vdW-DF2 predicts that CoFe$_{13}$Ir$_2$ in No. 123 has a magnetic moment of 2.05 μ_B/atom. r2SCAN gives MoIr3Mn2 in C2/m (remark: not the ground state; doubtful: a reported test of magnetic order or of stability may not show what is said of it) a magnetic moment of 0.95 μ_B/atom.